Computed values

r2SCAN+rVV10 shifted to the HSE06 gap predicts that Cs8O3Br2 [C2/m] has a long-wavelength limit of the optical refractive index n_∞ of 1.75, a high-frequency relative permittivity of 3.05, a n at 589 nm of 1.82, a birefringence in the long-wavelength limit of 0.038, a birefringence value (Δn) at λ = 589 nm of 0.052 and a lowest photon energy with direct absorption coefficient α_dir ≥ 1 μm⁻¹ of 2.68 eV. r2SCAN shifted to the HSE06 gap gives Li2Pd(SO4)2 [P-1] a long-wavelength limit of the optical refractive index n_∞ of 1.75, a high-frequency relative permittivity of 3.05, a n at 589 nm of 1.78, a birefringence in the long-wavelength limit of 0.205, a birefringence value (Δn) at λ = 589 nm of 0.243 and a ν_d of 30.